At the r²SCAN level, a Nd$_{3}$BeAlS$_{7}$(10-10) slab in No. 173 (remark: 4f levels left out) shows a valence band maximum below the vacuum level of 6.2 eV.